PET-MAD-S 1.6 (machine-learned potential) predicts that the (11-20) surface of AlB3N4 (space group R3m) (5.4 Å film) has a surface energy σ of 0.35 J m⁻².